First-principles data

bare a-InGaZnO4, surface O atom (bonded to Ga and In, and to Al of the adsorbate; 0.2 Å below the adsorbate-free surface's top heavy atom) beside reacted AlMe3 (split into C2H6Al (on O and Zn) and CH3 (on In)), adsorbed at an areal density of 0.86/nm² / PBEsol ΔSCF on r²SCAN+rVV10 geometries (remark: its lab check passed, but had no case like this; one small patch, and a learned potential made the glass; other products may be lower) / O 1s XPS peak position on a binding-energy scale zeroed at the adsorbate-free surface's vacuum level and calibrated with one measured line: 536.77 eV / ΔEB(O 1s) relative to the substrate line: 0.68 eV
α-cristobalite SiO2(101) surface with 4.9 single silanol groups per nm², surface O atom (bonded to Si, and to Zr of the adsorbate; 0.2 Å below the adsorbate-free surface's top heavy atom) beside the adsorbed product of the step O-Zr(C5H5)(NMe2)2* + O3 → O-Zr(C5H5)(NMe2)(NMeCH2-OOOH)* (earlier: ZrCp(NMe2)3 binds at O-H and loses NMe2 as HNMe2), adsorbed at an areal density of 0.61/nm² / PBEsol ΔSCF on r²SCAN+rVV10 geometries (remark: its lab check passed, but had no case like this; the product may have lower forms) / O 1s XPS peak position on a binding-energy scale zeroed at the adsorbate-free surface's vacuum level and calibrated with one measured line: 536.68 eV / ΔEB(O 1s) relative to the substrate line: -1.26 eV
aminated (001) surface of monoclinic HfO2 with 3.8 bridging NH2 and 3.8 bridging OH groups per nm², surface O atom (bonded to H and 2 Hf, and to Mo of the adsorbate; donating an H bond to O; 1.3 Å below the adsorbate-free surface's top heavy atom) beside the adsorbed product of the step N-H* + MoO2Cl2 → N-MoO2Cl* + HCl, adsorbed at an areal density of 0.95/nm² / PBEsol ΔSCF on r²SCAN+rVV10 geometries (remark: its lab check passed, but had no case like this; the surface is metastable, as it has a lower form; the product may have lower forms) / O 1s XPS peak position on a binding-energy scale zeroed at the adsorbate-free surface's vacuum level and calibrated with one measured line: 536.05 eV / ΔEB(O 1s) relative to the substrate line: 1.24 eV
(110) surface of molybdenum with a 2×1 superstructure of oxygen in threefold hollows at half-monolayer coverage, surface O atom (bonded to 3 Mo, and to Al of the adsorbate; 0.1 Å above the adsorbate-free surface's top heavy atom) beside intact adsorbed AlEt3, adsorbed at an areal density of 0.89/nm² / r²SCAN ΔSCF on r²SCAN+rVV10 geometries (remark: its lab check passed, but had no case like this; at best metastable, as a reacted form is lower) / EB(O 1s) (EF = 0, calibrated to one experimental line): 530.75 eV
amorphous Al2O3 bearing 7.2 OH groups per square nanometer, O atom (bonded to C, and to Al of the surface) of intact adsorbed acetone, adsorbed at an areal density of 0.90/nm² / HSE06 ΔSCF on r²SCAN+rVV10 geometries (remark: one small patch, and a learned potential made the glass; the surface is metastable, as it has a lower form; less sure, as electrons probably drifted into a level that the hole pulls down) / O 1s XPS peak position on a binding-energy scale zeroed at the adsorbate-free surface's vacuum level and calibrated with one measured line: 538.70 eV / ΔEB(O 1s) relative to the substrate line: 2.71 eV